Computed values

With DFT-r2SCAN, we obtain for TbHg₃ (P6₃/mmc, No. 194) a DOS at the Fermi level of 0.46 per eV per atom.
With DFT-r2SCAN, we obtain for PdPt₃In (Pnma, No. 62) a 450 nm reflectance of 61 %, a 550 nm reflectance of 62 %, a 633 nm reflectance of 62 % and a 650 nm reflectance of 63 %.
With r2SCAN+rVV10, we obtain for CrTi₂Se₆ (C2/m, No. 12) a bulk modulus of 36 GPa.
With DFT-r2SCAN, we obtain for Ag₂ScGaS₄ (I-4, No. 82) a K/μ of 4.64, a longitudinal wave speed cL of 4.44 km s⁻¹, a S-wave velocity VS of 1.82 km s⁻¹, a mean acoustic wave velocity of 2.05 km s⁻¹, a Debye temperature of 216 K and an amorphous limit of the lattice thermal conductivity of 0.56 W/(m·K).